r²SCAN + Boltzmann transport predicts that fcc Cu(111) with one adsorbed F atom per cell (89 Å² surface cell) (remark: this method missed its lab check) has a diffuseness 1 - p of electron scattering (share of drift momentum lost, 0 if specular) of 0.312, an added resistivity times thickness per surface of a thick film of 3.64 μΩ cm nm, a diffuse-scattering cross-section per defect of 10.0 Å² and a rise in resistivity times thickness over the clean surface's, scaled to one defect per nm² of 1.17 μΩ cm nm.